Simulation summary

PET-OMAD-S (machine-learned potential) predicts that tetragonal Mg$_{4}$Zn$_{3}$O$_{7}$ (I4/mmm) has a minimum optical phonon frequency ω$_{min}$ at the Γ point (imaginary modes negative) of 94.52 1/cm, a κ$_{l}$,avg (300 K) of 9.344 W/mK, an in-plane (⊥ c) lattice thermal conductivity at 300 K of 10.79 W/mK and a lattice thermal conductivity (κ$_{xx}$ + κ$_{yy}$ + κ$_{zz}$)/3 at 300 K with one isotope per element of 9.519 W/mK. PBEsol predicts that monoclinic ordered Mg$_{0.2}$Zn$_{0.8}$Se$_{0.6}$Te$_{0.4}$ (Cm) (+2% biaxial strain in the (001) plane) has a minimum optical phonon frequency ω$_{min}$ at the Γ point (imaginary modes negative) of 48.53 1/cm. Stillinger-Weber (force field) gives hexagonal zinc telluride (P6$_{4}$22) (+1.5% uniaxial strain along [0001]) (remark: doubtful: it relaxed to a cell whose proportions differ from the given one's by over 8%) a minimum optical phonon frequency ω$_{min}$ at the Γ point (imaginary modes negative) of 55.00 1/cm. HSE06 predicts that tetragonal TiAlC$_{2}$ (P4/mmm) has a minimum optical phonon frequency ω$_{min}$ at the Γ point (imaginary modes negative) of 238.3 1/cm. vdW-DF2 gives tetragonal ordered Mg$_{0.5}$Hg$_{0.5}$GeAs$_{2}$ (I$\bar{4}$) a minimum optical phonon frequency ω$_{min}$ at the Γ point (imaginary modes negative) of 39.92 1/cm. PBEsol predicts that trigonal ordered Mg$_{0.125}$Cd$_{0.875}$S$_{0.125}$Se$_{0.875}$ (P3m1) (-1.5% biaxial strain in the (0001) plane, other dimensions held) has a minimum optical phonon frequency ω$_{min}$ at the Γ point (imaginary modes negative) of 16.16 1/cm. PBEsol gives orthorhombic Sr$_{2}$CaAu (Amm2) a minimum optical phonon frequency ω$_{min}$ at the Γ point (imaginary modes negative) of 62.23 1/cm. HISS predicts that cubic Rb$_{2}$NaCaF$_{6}$ (Fm$\bar{3}$m) (at 3 GPa) has a minimum optical phonon frequency ω$_{min}$ at the Γ point (imaginary modes negative) of -77.44 1/cm.